First-principles data

formula  case  functional  remark  result
SiH4 adsorbed on bare InP(110)  coverage 0.68 per nm², intact  RPA@PBEsol//r2SCAN+rVV10  not checked against measurements  ΔE<sub>ads</sub> (negative means binding) -0.24 eV
amorphous HfO2 on amorphous In3GaZn2O8  mean line of the regular In atoms inside the amorphous In3GaZn2O8 in a stack  PBEsol ΔSCF on HSE06 geometries  one small model of the interface  In 3d core-level shift vs. InCl<sub>3</sub> gas (solid BE from the a-In<sub>3</sub>GaZn<sub>2</sub>O<sub>8</sub> VBM, gas BE from the vacuum level) -9.99 eV